ordered PbZr₀.₅Ti₀.₅O₃ (R3m, No. 160) by PBE+U (remark: doubtful: it includes the strain energy of another functional's geometry) => energy per atom referenced to the Pmm2 structure -7.84 meV per atom
ordered Si₀.₅Sn₀.₅ (P6₃mc, No. 186) by DFT-LDA => energy per atom referenced to the Pmm2 structure 6.04 meV per atom
ordered PbS₀.₂₅Se₀.₇₅ (P4/mmm, No. 123) by GFN1-xTB (tight binding) => energy per atom referenced to the Pmm2 structure 8.25 meV per atom
Ta₂O₅ (I4/mmm, No. 139) by GGA-PBE => energy per atom referenced to the Pmm2 structure 77.61 meV per atom